Simulation summary

At the DFT-PBEsol level, neutral antisite Cu on the Ni sublattice in orthorhombic NiCu$_{5}$ in #38 (Ni-rich limit, 36-atom supercell) shows an E$_{form}$ of -0.10 eV.
At the SevenNet-l3i5 (machine-learned potential) level, a V_As^{0} center (site 2 of 6) in InGaAl4As6 (indium gallium aluminum arsenide) in Cm (36-site supercell, all Δμ = 0 relative to the elemental phases) shows an E$_{form}$ of 2.71 eV.
At the PET-OMat-S (machine-learned potential) level, a neutral missing Si atom (4-fold site) in tetragonal La$_{2}$Ir$_{4}$CuSi$_{3}$ in #115 (relative to the pure elements, supercell of 30 atoms) shows an E$_{form}$ of 2.16 eV.
At the MS-B86bl level, a neutral Sc self-interstitial in cubic Mg$_{2}$Sc$_{6}$N in #225 (relative to the pure elements, supercell of 36 atoms) (remark: doubtful: it includes the strain energy of another functional's geometry) shows an E$_{form}$ of 3.63 eV.
According to DFT-PBEsol, neutral antisite Ti on the Mg sublattice in orthorhombic MgTi$_{4}$N$_{5}$ in #71 (relative to the pure elements, supercell of 50 atoms) has an E$_{form}$ of -1.98 eV.
According to SevenNet-0 (machine-learned potential), a neutral Ag vacancy (site 1 of 3) in Ba2Ag4Ga3Al in C222 (30-atom cell, from the pure elements) has an E$_{form}$ of 0.71 eV.
At the DFT (r2SCAN) level, a neutral missing Se atom (site 1 of 2) in monoclinic Cd$_{5}$Zn$_{5}$S$_{8}$Se$_{2}$ in #8 (relative to the pure elements, supercell of 40 atoms) shows an E$_{form}$ of 3.01 eV.
At the DFT (r2SCAN) level, a neutral missing Lu atom (site 1 of 2) in rhombohedral YLu$_{2}$ScO$_{6}$ in #146 (relative to the pure elements, supercell of 30 atoms) shows an E$_{form}$ of 14.13 eV.